Calculated properties

With TASK on r2SCAN geometries, we obtain for C2/m β-Ga2O3 with 4.17% Zr-for-Ga substitution (1.6×10²¹ dopants per cm³) (charge-neutral periodic doping, site bonded to 6 oxygen atoms, cell fixed to the undoped r2SCAN lattice, dopant site symmetry m, no spin-orbit interaction) (remark: the same calculation in HSE06 missed its lab check) a calculated shift in band-gap energy when the undoped host is given as many electrons, balanced by a uniform positive background charge of -0.056 eV, an increase in the optical gap ΔEg,opt (undoped host, equal electron density in jellium) of 1.247 eV, an optical mass of the pristine host at the same free-electron density with compensating jellium of 0.490 m0 and an unscreened ħω_p (undoped host, same electron count, jellium background) of 2.11 eV.
Calculations on InAs (space group F-43m) doped with 5.6×10²⁰ cm⁻³ Se occupying 3.12% of the As sublattice (periodically arranged neutral impurities, cell dimensions from r2SCAN+rVV10 for the undoped crystal, no spin-orbit interaction) with TASK on r2SCAN geometries (remark: the same calculation in HSE06 missed its lab check) yield a calculated shift in band-gap energy when the undoped host is given as many electrons, balanced by a uniform positive background charge of -0.019 eV.
With DFT-r2SCAN, we obtain for GaAs (space group F-43m) doped with 3.4×10²⁰ cm⁻³ Be occupying 1.56% of the Ga sublattice (neutral dopants arranged periodically, fixed undoped r2SCAN cell, without spin-orbit interaction) (remark: the same calculation in HSE06 missed its lab check) a calculated band gap change of the undoped host at the same hole concentration in a jellium background of 0.003 eV, an increase in the optical gap ΔEg,opt (undoped host, equal hole density in jellium) of 0.287 eV, an optical effective mass of the undoped host with the same number of holes in a jellium background of 0.397 m0 and an unscreened plasma energy Ep of the host crystal with the same hole density compensated by jellium instead of dopant ions of 1.09 eV.
With TASK on r2SCAN geometries, we obtain for Si (Fd-3m) with Bi on 0.463% of the Si sites (2.3×10²⁰ cm⁻³) (periodic array of neutral dopants, at the undoped r2SCAN lattice, no spin-orbit coupling) (remark: the same calculation in HSE06 missed its lab check) a calculated shift in band-gap energy when the undoped host is given as many electrons, balanced by a uniform positive background charge of -0.005 eV, an optical mass of the pristine host at the same free-electron density with compensating jellium of 0.294 m0 and an unscreened ħω_p (undoped host, same electron count, jellium background) of 1.04 eV.
With DFT-r2SCAN, we obtain for 3C-SiC (space group F-43m) doped with 1.8×10²¹ cm⁻³ N occupying 3.7% of the C sites (neutral dopants arranged periodically, fixed undoped r2SCAN cell, without spin-orbit interaction) (remark: the same calculation in HSE06 missed its lab check) a calculated shift in band-gap energy when the undoped host is given as many electrons, balanced by a uniform positive background charge of -0.016 eV, an optical mass of the pristine host at the same free-electron density with compensating jellium of 0.380 m0 and an unscreened ħω_p (undoped host, same electron count, jellium background) of 2.55 eV.
Calculations on 2H-MoS2 (P63/mmc) with Ta on 2% of the Mo sites (3.7×10²⁰ cm⁻³) (bulk layered crystal, periodic array of neutral dopants, at the undoped r2SCAN+rVV10 lattice, no spin-orbit coupling) with LAK on r2SCAN+rVV10 geometries (remark: the same calculation in HSE06 missed its lab check) yield a calculated band gap change of the undoped host at the same hole concentration in a jellium background of 0.002 eV, an optical effective mass of the undoped host with the same number of holes in a jellium background of 0.781 m0 and an unscreened plasma energy Ep of the host crystal with the same hole density compensated by jellium instead of dopant ions of 0.807 eV.
Calculations on substitutionally doped 2H-WS2 (P63/mmc, P on S, site fraction 6.25%, N_P = 2.3×10²¹ cm⁻³) (bulk layered compound, periodic impurities in the neutral charge state, lattice vectors from r2SCAN+rVV10 before doping, SOC off) with LAK on r2SCAN+rVV10 geometries (remark: the same calculation in HSE06 missed its lab check) yield a calculated band gap change of the undoped host at the same hole concentration in a jellium background of 0.006 eV, an optical effective mass of the undoped host with the same number of holes in a jellium background of 0.857 m0 and an unscreened plasma energy Ep of the host crystal with the same hole density compensated by jellium instead of dopant ions of 1.92 eV.
With TASK on r2SCAN+rVV10 geometries, we obtain for substitutionally doped 2H-MoS2 (P63/mmc, P on S, site fraction 6.25%, N_P = 2.3×10²¹ cm⁻³) (bulk layered compound, periodic impurities in the neutral charge state, lattice vectors from r2SCAN+rVV10 before doping, SOC off) (remark: the same calculation in HSE06 missed its lab check; the band edge that is followed isn't the host's outermost in this method) a calculated band gap change of the undoped host at the same hole concentration in a jellium background of 0.017 eV.
Calculations on MoS2 (2H polytype, P63/mmc) containing 7.7×10²⁰ P atoms per cm³ on 2.08% of its S lattice sites (bulk layered compound, periodic impurities in the neutral charge state, lattice vectors from r2SCAN+rVV10 before doping, SOC off) with LAK on r2SCAN+rVV10 geometries (remark: the same calculation in HSE06 missed its lab check) yield a calculated band gap change of the undoped host at the same hole concentration in a jellium background of 0.005 eV, an optical effective mass of the undoped host with the same number of holes in a jellium background of 0.855 m0 and an unscreened plasma energy Ep of the host crystal with the same hole density compensated by jellium instead of dopant ions of 1.11 eV.
With TASK on r2SCAN+rVV10 geometries, we obtain for WS2 (2H polytype, P63/mmc) containing 7.7×10²⁰ Nb atoms per cm³ on 4.17% of its W lattice sites (bulk layered compound, periodic impurities in the neutral charge state, lattice vectors from r2SCAN+rVV10 before doping, SOC off) (remark: the same calculation in HSE06 missed its lab check) a calculated band gap change of the undoped host at the same hole concentration in a jellium background of 0.005 eV, an optical effective mass of the undoped host with the same number of holes in a jellium background of 0.761 m0 and an unscreened plasma energy Ep of the host crystal with the same hole density compensated by jellium instead of dopant ions of 1.18 eV.
With LAK on r2SCAN geometries, we obtain for SiGe (space group F-43m) doped with 2.2×10²⁰ cm⁻³ Al occupying 0.926% of the Si sublattice (ordered alloy, neutral dopants in a periodic supercell, undoped r2SCAN lattice parameters, without SOC) (remark: the same calculation in HSE06 missed its lab check) a calculated band gap change of the undoped host at the same hole concentration in a jellium background of 0.004 eV, an optical effective mass of the undoped host with the same number of holes in a jellium background of 0.305 m0 and an unscreened plasma energy Ep of the host crystal with the same hole density compensated by jellium instead of dopant ions of 0.991 eV.
Calculations on 4H-SiC (P63mc) with a substitutional Sb concentration of 3.0×10²¹/cm³ (6.25% of Si lattice sites) (neutral dopants periodically arranged on quasi-cubic sites (4 C neighbors, symmetry 3m), undoped lattice constants from r2SCAN, SOC omitted) with TASK on r2SCAN geometries (remark: the same calculation in HSE06 missed its lab check; another form is close in energy, and other methods may prefer it) yield a calculated shift in band-gap energy when the undoped host is given as many electrons, balanced by a uniform positive background charge of -0.077 eV, an optical mass of the pristine host at the same free-electron density with compensating jellium of 0.489 m0 and an unscreened ħω_p (undoped host, same electron count, jellium background) of 2.92 eV.